DFT results

Within r²SCAN+U+rVV10, VIBr (space group P21/m) is found to have an electron effective mass along [010] of 1.2 m_0 and a m_e* (17° from [10−1]) of 7.0 m_0.

Within r2SCAN, AcAgHg2F8 (space group I-4m2) is found to have an in-plane (ab) electron effective mass of 0.50 m_0 and a m_e*[001] of 0.47 m_0.

Cs2HgPdCl6 (space group I4/mmm) was studied in r²SCAN+rVV10, where its in-plane (ab) electron effective mass equals 2.2 m_0 and its m_e*[001] equals 0.36 m_0.

Within r²SCAN+rVV10, Nb3SeI4Cl3 (space group P3m1) is found to have an in-plane (ab) electron effective mass of 3.6 m_0 and a m_e*[001] of 1.7 m_0.

Within r²SCAN+rVV10, Rb2KLiBr4 (space group Imma) is found to have an electron m* (∥ a) of 0.39 m_0, a m_e*[001] of 0.40 m_0 and an electron effective mass along [010] of 0.40 m_0.

LiInAs (space group P-3m1) was studied in r2SCAN, where its in-plane (ab) electron effective mass equals 0.096 m_0 and its m_e*[001] equals 0.045 m_0.

CsNdSnS4 (space group P21/m) was studied in r²SCAN+rVV10, where its electron effective mass along [010] equals 0.45 m_0, its electron m* (∥ a) equals 0.70 m_0 and its conduction-band effective mass normal to the (001) plane equals 24 m_0.

NaCaB5O6(OH)6·5H2O (space group P-1) was studied in r²SCAN+rVV10, where its effective mass m_n* for electrons 6° away from the a axis equals 0.57 m_0, its electron effective mass m* along a direction tilted 8° from the reciprocal axis b* equals 0.62 m_0 and its effective mass m_n* for electrons 6° away from the c axis equals 0.69 m_0.

Within r²SCAN+rVV10, Cu(NH3)2CO3 (space group P21/c) is found to have an electron effective mass along [010] of 30 m_0.

Within r2SCAN, Rb5Co2O4 (space group P-1) is found to have an electron effective mass along [010] of 9.9 m_0.

Within r²SCAN+U, Cs2TlFeO4 (space group I-4) is found to have an in-plane (ab) electron effective mass of 0.64 m_0 and a m_e*[001] of 2.0 m_0.

Within r2SCAN, AlAsO4 (space group I41md) is found to have an in-plane (ab) electron effective mass of 0.37 m_0 and a m_e*[001] of 0.33 m_0.

Within r2SCAN, Rb2Be(SO4)2·2H2O (space group P21/c) is found to have a m_e* (27° from [101]) of 0.54 m_0 and an electron mass transverse to that direction of 0.57 m_0.

Cs2NaLi3As2 (space group Pm) was studied in r²SCAN+rVV10, where its m_e* (12° from [101]) equals 0.21 m_0, its m_e* (9° from [10−1]) equals 0.25 m_0 and its electron effective mass along [010] equals 0.31 m_0.

Sr2YSbO6 (space group P21/c) was studied in r2SCAN, where its electron effective mass along [010] equals 0.44 m_0, its electron effective mass at 9° from the normal to the bc plane equals 0.46 m_0 and its effective mass m_n* for electrons 9° away from the c axis equals 0.47 m_0.

Ba2Gd(BO3)2Cl (space group P21/m) was studied in r2SCAN, where its m_e* (13° from [101]) equals 1.6 m_0, its electron effective mass along [010] equals 1.7 m_0 and its m_e* (18° from [10−1]) equals 2.4 m_0.